Task: estimate the r2SCAN+D3(BJ)-ATM result for ScSb₃Se₄TeS (Pm, monoclinic).
Answer: volume 27.2 A^3/atom

Task: estimate the r2SCAN meta-GGA result for AgW₅ (Cmmm, orthorhombic) (+2% (001) biaxial strain).
Answer: volume 16.5 A^3/atom

Q: What does DFT (PBEsol) give for K₃CsH₄ (I4/mmm, tetragonal) (under 3 GPa)?
A: The volume is 20.8 A^3/atom.

Q: What does r2SCAN+D3(BJ) give for PGaSO₆ (P312, trigonal)?
A: The volume is 9.4 A^3/atom.

Q: What does DFT (PBEsol) give for Li3Ru (P63/mmc)?
A: The volume is 13.2 A^3/atom.

Task: estimate the HSE06 hybrid DFT result for AuBiIn (F-43m).
Answer: volume 26.6 A^3/atom

Q: What does DFT (PBEsol) give for CuTa₃ (P4/mmm, tetragonal)?
A: The volume is 16.2 A^3/atom.

Task: estimate the WC result for MgAs₂ (Pna2₁, orthorhombic).
Answer: volume 27.1 A^3/atom

Task: estimate the r2SCAN meta-GGA result for SbInS3 (R3c).
Answer: volume 25.4 A^3/atom

Task: estimate the HSE06 hybrid DFT result for SnMnSr₂O₆ (I4/m, tetragonal) (+2.4% (001) biaxial strain).
Answer: volume 12.4 A^3/atom

Task: estimate the r2SCAN+rVV10 result for NiCu2 (P-3m1).
Answer: volume 10.9 A^3/atom

Q: What does r2SCAN meta-GGA give for MgSr₂BaSi₂O₈ (P-3m1, trigonal)?
A: The volume is 13.1 A^3/atom.

Task: estimate the DFT (PBEsol) result for Pt₂CaBaO₆ (Amm2, orthorhombic).
Answer: volume 12.4 A^3/atom

Q: What does r2SCAN meta-GGA give for CuHg2AlSe2S2 (Fmm2)?
A: The volume is 23.5 A^3/atom.

Task: estimate the r2SCAN meta-GGA result for Sn₂AsS (R-3m, rhombohedral) (ε_[11-20] = -1.2%, uniaxial).
Answer: volume 23.8 A^3/atom

Q: What does DFT (PBEsol) give for PdScF₆ (P-1, triclinic)?
A: The volume is 14.0 A^3/atom.

Task: estimate the HSE06 hybrid DFT result for Bi₃PdZr₂ (P-4m2, tetragonal).
Answer: volume 23.9 A^3/atom

Q: What does DFT (PBEsol) give for In₅CoLu (P4/mmm, tetragonal)?
A: The volume is 21.0 A^3/atom.

Task: estimate the r2SCAN+SOC result for La2Ga2TeSe3 (Pm).
Answer: volume 26.1 A^3/atom

Q: What does PET-OMat-S+D3(BJ) (machine-learned potential) give for SnHfO₄ (P-42₁m, tetragonal)?
A: The volume is 12.5 A^3/atom.

Q: What does HSE06 hybrid DFT give for Be2ZnHgS4 (P-42m) (-0.5% biaxial strain in the (001) plane)?
A: The volume is 18.1 A^3/atom.

Task: estimate the r2SCAN+D3(BJ) result for CdSnS3 (R-3).
Answer: volume 22.0 A^3/atom

Task: estimate the PET-OMAD-S+D3(BJ) (machine-learned potential) result for SnSc₂Se₅ (P-1, triclinic).
Answer: volume 23.9 A^3/atom

Q: What does GFN1-xTB (tight binding) give for Be2SeTe (I-42d) (+1.5% biaxial strain in the (100) plane)?
A: The volume is 19.6 A^3/atom.